1. Ga2IrFeLa (space group #119), on the lattice of LaFeIrSi2: r2SCAN ⟨dNN⟩ 2.573 Å, avg. NN distance at the Ga site (4 neighbors) 2.428 Å
2. Hf2In2O7 (space group #12), on the lattice of Ga2Hf2O7: r2SCAN+rVV10 (remark: doubtful) hole conductivity effective mass (directional harmonic mean) 2.302 m0
3. In4Ga3AlP8 (space group P-4m2): PBEsol cell volume per atom 22.7 Å³/atom
4. SnKAs (space group #186), +1% biaxial strain in the (10-10) plane: HSE06@PBE computed minimum direct energy gap 0.665 eV